DFT results

Crystal  System  Theory  Remark  Result
bare Co(0001) surface  S atom (bonded to 3 O and C) of intact adsorbed MeSO3H, surface concentration Γ = 1.19 nm⁻²  RPBE ΔSCF on r2SCAN+rVV10 geometries  its lab check passed, but had no case like this; at best metastable, as a reacted form is lower  S 2p3/2 binding energy (referenced to the Fermi level, calibrated to one measured line) 168.29 eV
cleavage of hydrogen from surface-bound CHOH, with COH and H both staying adsorbed, on Ni2Al3(10-11) terminated by aluminum  -  r2SCAN+rVV10//rev-vdW-DF2  the same calculation in rev-vdW-DF2 missed its lab check  transition-state energy relative to the adsorbed reactant 1.58 eV
bare W(110) surface  surface W atom (bonded to 10 W, and to N of the adsorbate; 0.1 Å above the adsorbate-free surface's top heavy atom; one of 2 alike) beside the adsorbed product of the step NH3 → NH2* + H* (NH3 dissociates at a bond to H), surface concentration Γ = 0.88 nm⁻²  r2SCAN ΔSCF on r2SCAN+rVV10 geometries  its lab check passed, but had no case like this; the product may have lower forms  W 4f7/2 binding energy (referenced to the Fermi level, calibrated to one measured line) 31.31 eV; EB(W 4f7/2) − EB(substrate W 4f7/2) -0.08 eV; W 4f7/2 BE shift from the substrate line (initial-state part only) 0.07 eV; core-hole screening contribution to the W 4f7/2 BE shift relative to the substrate signal -0.15 eV
bare NiSi(010), in the setting Pnma, whose b is the shortest axis  N atom (bonded to 2 C and Zr; one of 2 alike) of intact adsorbed Zr(NEtMe)4, coverage 0.44 per nm²  r2SCAN+rVV10  the thin slab distorts; the surface is metastable, as it has a lower form; partly dissociated, with a bond stretched by over 18%  shortest N–C bond length 1.46 angstrom; largest bonded N–C distance 1.47 angstrom; N–Zr bond length 2.07 angstrom; vertical position with respect to the top non-H surface atom prior to adsorption 3.8 angstrom
wurtzite AlN  nearest-neighbor S_N–Zr_Al pair, charge 0, spin 1, about C3v symmetry, nucleus: Zr with 4 N at 2.12 to 2.46 Å and 1 S at 2.43 Å, part of the defect and with the most spin  HSE06 hybrid DFT  hardly checked against measurements for such a metal; much of the isotropic part may be the PAW potential's error; the isotropic part is numerically unsure by about 3 MHz; the orbital term is left out, and may be large; the isotropic part lacks core polarization  ⁹¹Zr hyperfine interaction tensor eigenvalue closest to zero 53.9 MHz; intermediate-magnitude principal value of the ⁹¹Zr hyperfine tensor 76.6 MHz; A(⁹¹Zr) principal value (largest in magnitude) 76.6 MHz
2H-phase MoSe2 (P63/mmc) with 2.08% C-for-Se substitution (dopant concentration 6.7×10²⁰ cm⁻³)  layered crystal in bulk form, neutral dopant superlattice, r2SCAN+rVV10 cell parameters of the undoped host, SOC excluded  r2SCAN on r2SCAN+rVV10 geometries  not checked against measurements  doping-induced shift of the lowest sublevel of the split valence band edge -0.141 eV; spectral weight w of the lowest-lying state split from the VB edge 79 %; ΔE on doping of the 2nd-lowest split VBM level 0.589 eV; spectral weight carried by the second-lowest component of the split valence band maximum 15 %
gas-phase reaction In(Me-amd)3 → In(Me-amd)2 + Me-amd  Me-amd: N,N'-dimethylacetamidinato  a collision-limit estimate on ωB97M(2)//PBE0-D3(BJ)  not checked against measurements  log10 of an upper bound on the high-pressure rate constant in s⁻¹ at 200 °C -15.9; log10 of an upper bound on the high-pressure rate constant in s⁻¹ at 300 °C -9.5; log10 of an upper bound on the high-pressure rate constant in s⁻¹ at 400 °C -4.9
vanadium at the coincidence-lattice interface of copper (111) with the titanium-terminated (111) face of TiN  1 solute per 0.66 nm², 4:3 surface unit cell match, twist angle 30°, TiN strain -2.4% and -2.4%  RPBE  not checked against measurements; an idealized interface, with no sites tried inside the TiN  segregation energy at the most stable site, relative to a substitutional site in bulk Cu (negative = favorable segregation) -0.38 eV